Simulation summary

With r²SCAN, we obtain for a neutral C vacancy (site 1 of 7) in Hf3Ta4C7 in P1 (42-atom cell) a mean radial shift ⟨Δr⟩ of the defect's first neighbours (negative if inward) of 0.110 Å and a maximum host-atom displacement Δr_max of 0.147 Å.
With GGA-PBEsol, we obtain for neutral antisite Mo on the Co sublattice (next to 6 Co, 1 Mo, 2 Ni and 3 Ti) in rhombohedral Ti2MoCo6Ni3 in R3m (periodic cell with 36 atoms) a mean radial shift ⟨Δr⟩ of the defect's first neighbours (negative if inward) of 0.054 Å and a maximum host-atom displacement Δr_max of 0.134 Å.